Compound	Symmetry	System	Functional	Result
Mo1 Nb1 V2	P4/mmm	-	GGA-PBEsol	compression modulus 209 GPa
C3 O1 Sc8 Se4	R-3m	neutral H in an interstitial position, 32-atom cell, from the pure elements	GGA-PBEsol	E_form 0.2 eV